{"formula": "lanthanum rhodium silicide LaRhSi₂", "sg": "P2₁/m", "xc": "optB88-vdW", "density of states within about 0.2 eV of the Fermi level [states/eV per atom]": 0.649}
{"formula": "SrAg2GeSi", "sg": "I4mm", "case": "(100) surface, 8.7 Å film", "xc": "DFT (LDA)", "work function [eV]": 4.0}
{"formula": "ordered Ga₀.₅Al₀.₅As₀.₅Sb₀.₅ (100) surface", "sg": "Pmm2", "case": "14.6 Å slab", "xc": "DFT-PBEsol", "surface energy [J/m2]": 0.7}
{"formula": "LaS₂ (lanthanum disulfide)", "sg": "Pnma", "xc": "HISS", "calculated band gap [eV]": 1.6}
{"formula": "Pd2Sn", "sg": "P-62m", "case": "(10-10) surface, 19.2 Å film", "xc": "DFT-r2SCAN", "density of states within about 0.2 eV of the Fermi level [states/eV per atom]": 0.296}
{"formula": "tungsten ruthenium selenide W₂RuSe₄", "sg": "P1̄", "xc": "DFT-HSE06", "calculated widest gap near the Fermi level [eV]": 1.088, "calculated gap between filled and empty levels [eV]": 1.088}
{"formula": "Sr₂Pt₄CuAl₃ intermetallic", "sg": "P4̄m2", "xc": "MS0", "density of states within about 0.4 eV of the Fermi level [states/eV per atom]": 0.436}
{"formula": "zirconium selenide Zr₂Se", "sg": "P6₃/mmc", "case": "(112̄0) surface plane, 3.5 Å slab", "xc": "DFT-HSE06", "remark": "doubtful: it includes the strain energy of another functional's geometry", "surface energy [J/m2]": 1.5}